{"formula": "O-terminated diamond(100) with a LaB6 overlayer", "xc": "r²SCAN with HSE06 band edges", "remark": "this method failed its lab check", "electron barrier [eV]": 4.52, "hole barrier [eV]": 0.78}